Computed values

Task: estimate the r2SCAN result for Cr₃V₂S₆Cl₂ [P3̄m1].
Answer: computed VBM–CBM gap 0.14 eV

Q: What does r2SCAN give for KSr2Tl [Fm-3m]?
A: The net spin moment is 0.00 Bohr magnetons per atom.